Computed values

RbAg2PS4 in I-42m, on the lattice of KAg2PS4 by GGA-PBEsol -> static ε_r 9.6
monoclinic W5Mo4 in C2/m, (001) plane strained biaxially by -3% by PET-MAD-S 1.6 (machine-learned potential) -> strain energy per atom 37.35 meV/atom, mean biaxial stress (tension positive) -13.02 GPa